First-principles data

Mn2RuN (R3m); r2SCAN; interband imaginary permittivity ε″ at 0.5 eV 114; interband imaginary permittivity ε″ at 0.75 eV 70; interband imaginary permittivity ε″ at 1 eV 48; interband imaginary permittivity ε″ at 1.25 eV 37; interband imaginary permittivity ε″ at 1.5 eV 29; interband imaginary permittivity ε″ at 2 eV 26
WVNb (Imma, #74); r2SCAN; interband imaginary permittivity ε″ at 0.5 eV 22; interband imaginary permittivity ε″ at 0.75 eV 25; interband imaginary permittivity ε″ at 1 eV 36; interband imaginary permittivity ε″ at 1.25 eV 39; interband imaginary permittivity ε″ at 1.5 eV 38; interband imaginary permittivity ε″ at 2 eV 38